1. otherwise H-covered Si(001)-2×1 with rebonded SB steps, reaction GeH3Cl(g) → GeH3* + Cl* (dissociative adsorption) at two neighbouring rebonded atoms at a step's foot (bare Si and bare Si), 4.73 nm² cell: rev-vdW-DF2//r²SCAN+rVV10 (remark: not checked against measurements) pre-reaction adsorption energy, negative when bound -0.64 eV, reaction energy from separated reactants to product -2.93 eV
2. alpha-cristobalite SiO₂ (101) surface, single silanol coverage 4.9 /nm², reaction O-Ta(NMe2)4* + OH → O-Ta(NMe2)3(OH)* + NMe2 (ligand's substitution by a radical; following O-H* + Ta(NMe2)5 → O-Ta(NMe2)4* + HNMe2; the grafted Ta is bonded to one O of the surface), cell cross-section 1.63 nm² parallel to the surface: HSE06-D3(BJ)//r²SCAN+rVV10 (remark: not checked against measurements; an electron probably moves on adsorption; the surface has already gained unpaired spins) pre-reaction adsorption energy, negative when bound -2.62 eV
3. β-Si₃N₄(101̄0) surface with 4.5 NH₂ groups and 4.5 NH groups per nm², etch step (*N)2SiF2 + HCl(g) → (*N)SiClF2 + *NH (HCl breaking the Si-N back bond; once the site has reacted with 1 HF), computational cell spanning 1.32 nm² in the surface plane: rev-vdW-DF2//r²SCAN+rVV10 (remark: not checked against measurements; a proton is already shared or passed in the adsorbed state) initial-state adsorption energy Ead (negative for binding) -1.21 eV
4. H-terminated Ge(111) (one H per surface Ge atom), etch step (*Ge)3GeCl + HCl(g) → (*Ge)2GeCl2 + *GeH (HCl breaking the Ge-Ge back bond), computational cell spanning 1.25 nm² in the surface plane: HSE06-D3(BJ)//r²SCAN+rVV10 with a ωB97M-V cluster correction (remark: not checked against measurements) initial-state adsorption energy Ead (negative for binding) -0.22 eV, product energy relative to the separated reactants 0.48 eV
5. H-covered Si(001)-2×1, reaction Si(SiH3)4(g) + H* → Si(SiH3)3* + SiH4(g) (exchange with a surface group; the two bonds swap partners) at a surface Ge atom next to Si, cell cross-section 2.36 nm² parallel to the surface: HSE06-D3(BJ)//r²SCAN+rVV10 (remark: not checked against measurements) pre-reaction adsorption energy, negative when bound -0.78 eV, overall reaction energy, from separated reactants to separated products -0.94 eV
6. hydroxylated wurtzite ZnO(10-10), with 3.0 terminal OH, 3.0 bridging OH and 3.0 H2O per nm², reaction O-H* + Ta(NMe2)5 → O-Ta(NMe2)4* + HNMe2 (first ligand exchange), 1.34 nm² cell: HSE06-D3(BJ)//r²SCAN+rVV10 (remark: not checked against measurements) pre-reaction adsorption energy, negative when bound -0.97 eV, overall reaction energy, from separated reactants to separated products -0.44 eV, reaction energy ΔE, separated reactants → separated products, at the most favorable site found -1.63 eV, product-complex energy relative to the separated reactants (products adsorbed, not yet desorbed) -1.19 eV, energy required to desorb the gaseous product 0.75 eV
7. bare Al(111) facet, reaction B2H6 → H* + B2H5* (dissociative adsorption), cell cross-section 1.10 nm² parallel to the surface: rev-vdW-DF2//r²SCAN+rVV10 (remark: not checked against measurements) pre-reaction adsorption energy, negative when bound -0.22 eV, reaction energy from separated reactants to product 0.54 eV